Calculated properties

* monoclinic Ba2Pt6SnSi [C2/m, #12]: r2SCAN meta-GGA Drude plasma energy ħΩ_p 3.25 eV, rms Fermi velocity ⟨v_F²⟩^(1/2) 6.01 ×10⁵ m/s, resistivity–mean free path product (ρλ) 29.3 ×10⁻¹⁶ Ω m², lowest free-carrier plasma energy 2.78 eV, largest intraband plasma frequency 3.64 eV, resistivity scaling figure of merit ρλ for the best axis 24.1 ×10⁻¹⁶ Ω m²
* B2 RuGa [Pm-3m]: r2SCAN meta-GGA Drude plasma energy ħΩ_p 7.65 eV, rms Fermi velocity ⟨v_F²⟩^(1/2) 5.87 ×10⁵ m/s, resistivity–mean free path product (ρλ) 5.83 ×10⁻¹⁶ Ω m²
* Ba2BiSb2 [P4/mbm]: r2SCAN+rVV10 Drude plasma energy ħΩ_p 2.99 eV, rms Fermi velocity ⟨v_F²⟩^(1/2) 4.64 ×10⁵ m/s, resistivity–mean free path product (ρλ) 27.9 ×10⁻¹⁶ Ω m², lowest free-carrier plasma energy 2.36 eV, largest intraband plasma frequency 3.25 eV, resistivity scaling figure of merit ρλ for the best axis 25.2 ×10⁻¹⁶ Ω m²
* orthorhombic NiSnSe [Pca21, #29]: r2SCAN meta-GGA Drude plasma energy ħΩ_p 1.08 eV, rms Fermi velocity ⟨v_F²⟩^(1/2) 2.56 ×10⁵ m/s, resistivity–mean free path product (ρλ) 113 ×10⁻¹⁶ Ω m², lowest free-carrier plasma energy 0.84 eV, largest intraband plasma frequency 1.39 eV, resistivity scaling figure of merit ρλ for the best axis 72.4 ×10⁻¹⁶ Ω m²
* hexagonal SrRh6As4 [P-6m2, #187]: r2SCAN meta-GGA Drude plasma energy ħΩ_p 3.07 eV, rms Fermi velocity ⟨v_F²⟩^(1/2) 3.52 ×10⁵ m/s, resistivity–mean free path product (ρλ) 19.1 ×10⁻¹⁶ Ω m², lowest free-carrier plasma energy 3.05 eV, largest intraband plasma frequency 3.08 eV, resistivity scaling figure of merit ρλ for the best axis 19.0 ×10⁻¹⁶ Ω m²
* BaAu7Ge2 [Cmmm]: r2SCAN meta-GGA Drude plasma energy ħΩ_p 3.97 eV, rms Fermi velocity ⟨v_F²⟩^(1/2) 7.30 ×10⁵ m/s, resistivity–mean free path product (ρλ) 24.3 ×10⁻¹⁶ Ω m², lowest free-carrier plasma energy 3.69 eV, largest intraband plasma frequency 4.31 eV, resistivity scaling figure of merit ρλ for the best axis 21.3 ×10⁻¹⁶ Ω m²
* Hf2ZrNbN [P4/mmm]: r2SCAN meta-GGA Drude plasma energy ħΩ_p 4.62 eV, rms Fermi velocity ⟨v_F²⟩^(1/2) 5.19 ×10⁵ m/s, resistivity–mean free path product (ρλ) 12.0 ×10⁻¹⁶ Ω m², lowest free-carrier plasma energy 4.48 eV, largest intraband plasma frequency 4.69 eV, resistivity scaling figure of merit ρλ for the best axis 11.8 ×10⁻¹⁶ Ω m²
* monoclinic Rh2Zn2Al7 [C2/m, #12]: r2SCAN meta-GGA Drude plasma energy ħΩ_p 4.19 eV, rms Fermi velocity ⟨v_F²⟩^(1/2) 6.79 ×10⁵ m/s, resistivity–mean free path product (ρλ) 20.0 ×10⁻¹⁶ Ω m², lowest free-carrier plasma energy 3.60 eV, largest intraband plasma frequency 4.56 eV, resistivity scaling figure of merit ρλ for the best axis 17.4 ×10⁻¹⁶ Ω m²
* tetragonal Y2Ni3CuAs4 [P-4m2, #115]: r2SCAN meta-GGA Drude plasma energy ħΩ_p 3.43 eV, rms Fermi velocity ⟨v_F²⟩^(1/2) 4.65 ×10⁵ m/s, resistivity–mean free path product (ρλ) 21.7 ×10⁻¹⁶ Ω m², lowest free-carrier plasma energy 3.02 eV, largest intraband plasma frequency 3.61 eV, resistivity scaling figure of merit ρλ for the best axis 19.4 ×10⁻¹⁶ Ω m²
* orthorhombic Ba3Zn [Pnma, #62]: r2SCAN meta-GGA Drude plasma energy ħΩ_p 1.25 eV, rms Fermi velocity ⟨v_F²⟩^(1/2) 1.77 ×10⁵ m/s, resistivity–mean free path product (ρλ) 60.7 ×10⁻¹⁶ Ω m², lowest free-carrier plasma energy 1.19 eV, largest intraband plasma frequency 1.31 eV, resistivity scaling figure of merit ρλ for the best axis 58.3 ×10⁻¹⁶ Ω m²
* cubic Sc6Mg2CS [Fm-3m, #225]: r2SCAN meta-GGA Drude plasma energy ħΩ_p 1.55 eV, rms Fermi velocity ⟨v_F²⟩^(1/2) 1.78 ×10⁵ m/s, resistivity–mean free path product (ρλ) 40.4 ×10⁻¹⁶ Ω m², transport spin polarization 2 %
* Sc4P3 [I-43d]: r2SCAN meta-GGA Drude plasma energy ħΩ_p 2.64 eV, rms Fermi velocity ⟨v_F²⟩^(1/2) 2.24 ×10⁵ m/s, resistivity–mean free path product (ρλ) 16.8 ×10⁻¹⁶ Ω m²
* tetragonal Rb2In7Bi [P-4m2, #115]: r2SCAN meta-GGA Drude plasma energy ħΩ_p 3.60 eV, rms Fermi velocity ⟨v_F²⟩^(1/2) 7.08 ×10⁵ m/s, resistivity–mean free path product (ρλ) 29.0 ×10⁻¹⁶ Ω m², lowest free-carrier plasma energy 1.58 eV, largest intraband plasma frequency 4.27 eV, resistivity scaling figure of merit ρλ for the best axis 20.9 ×10⁻¹⁶ Ω m²
* monoclinic Sc6SbP2S3 [C2/m, #12]: r2SCAN meta-GGA Drude plasma energy ħΩ_p 3.59 eV, rms Fermi velocity ⟨v_F²⟩^(1/2) 5.08 ×10⁵ m/s, resistivity–mean free path product (ρλ) 20.3 ×10⁻¹⁶ Ω m², lowest free-carrier plasma energy 2.78 eV, largest intraband plasma frequency 4.18 eV, resistivity scaling figure of merit ρλ for the best axis 15.6 ×10⁻¹⁶ Ω m²
* TiCuSi2 [P4/nmm]: r2SCAN meta-GGA Drude plasma energy ħΩ_p 4.08 eV, rms Fermi velocity ⟨v_F²⟩^(1/2) 4.28 ×10⁵ m/s, resistivity–mean free path product (ρλ) 13.6 ×10⁻¹⁶ Ω m², lowest free-carrier plasma energy 3.69 eV, largest intraband plasma frequency 4.26 eV, resistivity scaling figure of merit ρλ for the best axis 12.6 ×10⁻¹⁶ Ω m²
* tetragonal SrScTiPt2 [I-4m2, #119]: r2SCAN meta-GGA Drude plasma energy ħΩ_p 2.40 eV, rms Fermi velocity ⟨v_F²⟩^(1/2) 2.73 ×10⁵ m/s, resistivity–mean free path product (ρλ) 26.1 ×10⁻¹⁶ Ω m², lowest free-carrier plasma energy 1.86 eV, largest intraband plasma frequency 2.63 eV, resistivity scaling figure of merit ρλ for the best axis 22.3 ×10⁻¹⁶ Ω m²